DFT results

According to PET-MAD-S 1.6 (machine-learned potential), In4NPAs2 (space group Cm) (under biaxial strain of +2% in the (001) plane, other dimensions fixed) has a strain energy per atom of 9.229 meV per atom and a mean in-plane normal stress in the tension-positive convention of 2.949 GPa.